First-principles data

According to HSE06 on r²SCAN geometries, the intrinsic I1 fault on the (0001) plane in BeO in P6₃mc (in-plane biaxial strain of −2% (negative = compressive), periodic array with 51 Å spacing) (remark: not checked against measurements) has a calculated bandgap narrowing of 0.026 eV, a ΔEv relative to the perfect crystal of 0.017 eV, a conduction-band-edge shift with respect to the defect-free crystal, ΔE_CBM of -0.008 eV and a calculated band gap of the perfect crystal of 9.871 eV.